Formula, Symmetry, Case, measured, Functional, Remark, Result
rhombohedral Ca₃SiO₅, "R3m, rhombohedral", "neutral calcium-site vacancy (V_Ca) (site 1 of 3), 27-site supercell", -, revPBE, -, net spin moment of the cell 2 μB; largest spin moment on one atom 0.509 μB
KNa3Au8, P3m1, -, -, PBE, -, density of states within about 0.4 eV of the Fermi level 0.240 states/eV per atom; energy of mixing from KAu2 and NaAu2 in the P63/mmc structure 7.810 meV/atom
Mo, Im-3m, "neutral N interstitial, 32-atom cell", -, r2SCAN+rVV10, -, density of states within about 0.4 eV of the Fermi level 0.645 states/eV per atom
Ga3Al3N5P, P3m1, "Zn substituting for Al (site 2 of 3), 1 in 9", -, r2SCAN, -, density of states within about 0.4 eV of the Fermi level 0.033 states/eV per atom
CoFe, "P6̄m2, hexagonal", -, -, SevenNet-0 (machine-learned potential), -, formation energy -0.09 eV per atom
filled skutterudite LaFe₄P₁₂, -, "substitutional ruthenium impurity at the iron site (Ru_Fe), Ru doping level: 25%", -, PBE, -, density of states within about 0.4 eV of the Fermi level 0.252 states/eV per atom
ZrSnS₄, "P2/m, monoclinic", "freestanding sheet, 2 layers thick", -, HSEsol, -, electron affinity 6.29 eV
ZrTiN₂, "R3̄m, rhombohedral", -, -, PBEsol, -, density of states within about 0.4 eV of the Fermi level 0.393 states/eV per atom
Al₂GaNP₂, "P3m1, trigonal", "(112̄0) face, 7.3 Å thick film", -, MS2, doubtful: it includes the strain energy of another functional's geometry, surface energy 0.64 J/m²
AgCu₆, "C2/m, monoclinic", "(001) face, 17.2 Å thick film", -, r2SCAN, -, work function 4.32 eV
L12 FeNi₃, -, -, "ordered moment = 3.1 μB (single crystal, for Fe, 300 K, atomically ordered, neutron scattering)", r2SCAN, -, density of states within about 0.4 eV of the Fermi level 0.622 states/eV per atom; spin polarisation near the Fermi level -59.22 %; largest spin moment on one atom 3.140 μB
WMo₂Si₆, "C222, orthorhombic", "neutral tungsten antisite on the molybdenum site (W_Mo), 36-atom cell, chemical potentials of the pure elements", -, LDA, doubtful: it includes the strain energy of another functional's geometry, formation energy 0.57 eV
In₂GaAl₂As₅, "Cm, monoclinic", "neutral gallium antisite on the aluminum site (Ga_Al) (site 2 of 2), 30-atom cell, chemical potentials of the pure elements", -, optB88-vdW, doubtful: it includes the strain energy of another functional's geometry, formation energy 0.56 eV
Fe₂HfO₄, "Fd3̄m, cubic", -, -, PBEsol, -, net magnetic moment 1.14 μB per atom
W₃Mo₂Si₁₀, "Fmmm, orthorhombic", "(010) face, 7.8 Å thick film", -, r2SCAN, -, mean distance to the nearest neighbour 2.522 Å; distance between the film's outermost nuclei 6.310 Å; shortest distance between two atoms 2.500 Å
PtMo3Te8, Pmm2, -, -, PBE, -, density of states within about 0.4 eV of the Fermi level 0.391 states/eV per atom
TiO₂-II, "Pbcn, orthorhombic", "(001) face, 4.9 Å thick film", "TiO2 (rutile, P42/mnm): electron affinity = 4 eV (single crystal, derived from Au barrier height, assuming effective mass 9 m0, Au Schottky barrier)", PBE, -, electron affinity 4.49 eV
CoNiAl2, P4/mmm, "(110) surface, 8.2 Å film", -, MEAM (force field), -, surface energy 1.50 J/m²
HfTa2C3, C2/m, "O substituting for C (site 1 of 2), 1 in 15", -, PBE, -, substitution energy -2.54 eV
Ti₃InO₆, "R3, rhombohedral", -, -, HSE06, -, largest spin moment on one atom 0.758 μB
L12 Co₃Pd, -, -, -, PBE, -, volume 12.2 Å³ per atom
Bi, -, "(112̄0) surface slab, approx. thickness 12 Å, In instead of the outermost Bi", -, PBE, -, density of states within about 0.2 eV of the Fermi level 0.591 states/eV per atom
Hf₂ZrSe₆, "P3̄1m, trigonal", "freestanding sheet, 2 layers thick", -, HSE06@PBE, -, calculated smallest direct gap 2.061 eV
Si₃H, -, "freestanding sheet, outermost H replaced by F", -, LDA, -, electron affinity 6.06 eV